compound, case, method, iridium-oxygen distance in the activated complex (bond being broken) [angstrom], magnitude of the TS imaginary frequency with the slab atoms held fixed [cm⁻¹], net Bader charge of the adsorbate at the transition state [e], zero-point vibrational energy correction to the forward reaction barrier [eV]
Ir(CH3C(O)CC(CH3)O)(acac) dissociation to Ir(acac) + CH3C(O)CC(CH3)O (all species adsorbed on Ir(111)), acac: acetylacetonate, rev-vdW-DF2, 2.69, 53, -0.39, -0.02